DFT results

Crystal  Space group  Case  Theory  Remark  Result
D019 Fe3Ge  -  Pb_Ge defect, Pb doping level: 25%  PBEsol+DMFT  -  maximum long-time d-shell magnetic moment in the paramagnetic phase 1.506 Bohr magnetons; largest equal-time local magnetic moment of any d shell 2.194 Bohr magnetons
Hf4Ni3P8  P-4m2, No. 115  Zr_Hf defect (10-fold site), Zr doping level: 25%  PBEsol+DMFT  -  maximum long-time d-shell magnetic moment in the paramagnetic phase 0.053 Bohr magnetons; largest equal-time local magnetic moment of any d shell 0.979 Bohr magnetons
cobalt distannide  I4/mcm, No. 140  Ti_Co defect, 1 out of 8  PBEsol+DMFT  -  maximum long-time d-shell magnetic moment in the paramagnetic phase 0.228 Bohr magnetons; largest equal-time local magnetic moment of any d shell 1.675 Bohr magnetons
CsCo2Se2  I4/mmm, No. 139  -  PBEsol+DMFT  -  maximum long-time d-shell magnetic moment in the paramagnetic phase 0.661 Bohr magnetons; largest equal-time local magnetic moment of any d shell 1.590 Bohr magnetons
D019 WCo3  P63/mmc  As substituting for W, 1 in 6  PBEsol+DMFT  -  maximum long-time d-shell magnetic moment in the paramagnetic phase 0.231 Bohr magnetons; largest equal-time local magnetic moment of any d shell 1.457 Bohr magnetons
Mg3VO4  Cmmm, No. 65  Cr_V defect, 1 out of 4  PBEsol+DMFT  -  maximum long-time d-shell magnetic moment in the paramagnetic phase 3.871 Bohr magnetons; largest equal-time local magnetic moment of any d shell 3.917 Bohr magnetons
PdTaF6  C2/m  sheet, 2 layers  PBEsol+DMFT  -  maximum long-time d-shell magnetic moment in the paramagnetic phase 0.956 Bohr magnetons; largest equal-time local magnetic moment of any d shell 0.999 Bohr magnetons
vanadium(III) nitride  I4_1md, No. 109  -  PBEsol+DMFT  -  maximum long-time d-shell magnetic moment in the paramagnetic phase 0.000 Bohr magnetons; largest equal-time local magnetic moment of any d shell 1.669 Bohr magnetons
Fe5Co7  P3m1  Ir substituting for Co (site 7 of 7), 14.3% Ir  PBEsol+DMFT  doubtful: the result may owe much to the strain of another method's geometry  maximum long-time d-shell magnetic moment in the paramagnetic phase 1.408 Bohr magnetons
Ti7V3Si6  P-62m, No. 189  Mo_V defect, 1 out of 6  PBEsol+DMFT  -  maximum long-time d-shell magnetic moment in the paramagnetic phase 0.756 Bohr magnetons; largest equal-time local magnetic moment of any d shell 2.041 Bohr magnetons
lead palladium oxide  Imma, No. 74  neutral V_Pb defect, simulation box of 32 atoms  PBEsol+DMFT  -  maximum long-time d-shell magnetic moment in the paramagnetic phase 0.069 Bohr magnetons; largest equal-time local magnetic moment of any d shell 0.937 Bohr magnetons
BaMn3As3  P6_3/m, No. 176  (0001) face, thickness t = 8.2 Å  PBEsol+DMFT  -  maximum long-time d-shell magnetic moment in the paramagnetic phase 1.046 Bohr magnetons; largest equal-time local magnetic moment of any d shell 2.236 Bohr magnetons; QP mass enhancement 2.381
HfTiTa2Si2  Fmm2, No. 42  -  PBEsol+DMFT  -  maximum long-time d-shell magnetic moment in the paramagnetic phase 0.128 Bohr magnetons; largest equal-time local magnetic moment of any d shell 1.610 Bohr magnetons; QP mass enhancement 1.055
half-Heusler MnRhSb  -  -  PBEsol+DMFT  -  maximum long-time d-shell magnetic moment in the paramagnetic phase 3.695 Bohr magnetons; largest equal-time local magnetic moment of any d shell 3.836 Bohr magnetons
breathing pyrochlore CuInCr4S8  -  -  PBEsol+DMFT  -  maximum long-time d-shell magnetic moment in the paramagnetic phase 3.052 Bohr magnetons; largest equal-time local magnetic moment of any d shell 3.284 Bohr magnetons
RhNiZn2  Fm-3m  (110) surface, 4.1 Å film  PBEsol+DMFT  -  maximum long-time d-shell magnetic moment in the paramagnetic phase 0.358 Bohr magnetons; largest equal-time local magnetic moment of any d shell 1.019 Bohr magnetons; QP mass enhancement 1.806
CoNi2Al4  R-3m, No. 166  Au_Ni defect, 1 out of 8  PBEsol+DMFT  -  maximum long-time d-shell magnetic moment in the paramagnetic phase 0.124 Bohr magnetons; largest equal-time local magnetic moment of any d shell 1.336 Bohr magnetons
CrNi3S4  P-43m, No. 215  P_S defect, 1 out of 16  PBEsol+DMFT  -  maximum long-time d-shell magnetic moment in the paramagnetic phase 0.187 Bohr magnetons; largest equal-time local magnetic moment of any d shell 1.914 Bohr magnetons
ScV2Ga4  I4/mmm, No. 139  neutral vanadium on the Sc site, simulation box of 28 atoms  PBEsol+DMFT  -  maximum long-time d-shell magnetic moment in the paramagnetic phase 1.473 Bohr magnetons; largest equal-time local magnetic moment of any d shell 2.456 Bohr magnetons
copper(II) aluminate  Fd-3m, No. 227  neutral V_Cu defect, simulation box of 28 atoms  PBEsol+DMFT  -  maximum long-time d-shell magnetic moment in the paramagnetic phase 0.930 Bohr magnetons; largest equal-time local magnetic moment of any d shell 0.967 Bohr magnetons
CaNi2In2  C2/m, No. 12  (001) face, thickness t = 9.7 Å  PBEsol+DMFT  -  maximum long-time d-shell magnetic moment in the paramagnetic phase 0.081 Bohr magnetons; largest equal-time local magnetic moment of any d shell 0.939 Bohr magnetons; QP mass enhancement 1.237
niobium(IV) selenide  Cm, No. 8  -  PBEsol+DMFT  -  maximum long-time d-shell magnetic moment in the paramagnetic phase 0.278 Bohr magnetons; largest equal-time local magnetic moment of any d shell 1.712 Bohr magnetons; QP mass enhancement 1.196
fcc elemental iron  -  Cd_Fe defect, 1 out of 27  PBEsol+DMFT  -  maximum long-time d-shell magnetic moment in the paramagnetic phase 1.767 Bohr magnetons; largest equal-time local magnetic moment of any d shell 2.406 Bohr magnetons
RbTiSe2  C2/c, No. 15  -  PBEsol+DMFT  -  maximum long-time d-shell magnetic moment in the paramagnetic phase 0.707 Bohr magnetons; largest equal-time local magnetic moment of any d shell 1.577 Bohr magnetons; QP mass enhancement 2.237
SrV4O10  P-1  Na substituting for V (site 2 of 4), 1 in 8  PBEsol+DMFT  -  maximum long-time d-shell magnetic moment in the paramagnetic phase 0.808 Bohr magnetons; largest equal-time local magnetic moment of any d shell 1.596 Bohr magnetons
NbWV2S8  P3m1, No. 156  neutral Vac_S defect (site 6 of 8), simulation box of 36 atoms  PBEsol+DMFT  -  maximum long-time d-shell magnetic moment in the paramagnetic phase 0.655 Bohr magnetons; largest equal-time local magnetic moment of any d shell 1.886 Bohr magnetons
TiVO4  Pmc2_1, No. 26  Bi_V defect, 1 out of 4  PBEsol+DMFT  -  maximum long-time d-shell magnetic moment in the paramagnetic phase 0.960 Bohr magnetons; largest equal-time local magnetic moment of any d shell 1.598 Bohr magnetons
Ta2NbB6  P-31m, No. 162  -  PBEsol+DMFT  -  maximum long-time d-shell magnetic moment in the paramagnetic phase 0.103 Bohr magnetons; largest equal-time local magnetic moment of any d shell 1.677 Bohr magnetons
SrLaTi2O6  I-42m, No. 121  neutral La_Sr defect, simulation box of 40 atoms  PBEsol+DMFT  -  maximum long-time d-shell magnetic moment in the paramagnetic phase 0.228 Bohr magnetons; largest equal-time local magnetic moment of any d shell 1.285 Bohr magnetons
lithium niobite (LiNbO2)  -  Au_Nb defect, 1 out of 8  PBEsol+DMFT  -  maximum long-time d-shell magnetic moment in the paramagnetic phase 0.225 Bohr magnetons; largest equal-time local magnetic moment of any d shell 1.498 Bohr magnetons
WCo  R-3m, No. 166  (10-10) face, thickness t = 4.6 Å  PBEsol+DMFT  -  maximum long-time d-shell magnetic moment in the paramagnetic phase 0.435 Bohr magnetons; largest equal-time local magnetic moment of any d shell 1.541 Bohr magnetons; QP mass enhancement 1.475
LiTl2TiCl6  -  (10-10)-oriented film, ca. 12 Å thick, in the ordered crystal's own setting, outermost Cl sites occupied by I  PBEsol+DMFT  -  maximum long-time d-shell magnetic moment in the paramagnetic phase 1.000 Bohr magnetons; largest equal-time local magnetic moment of any d shell 1.421 Bohr magnetons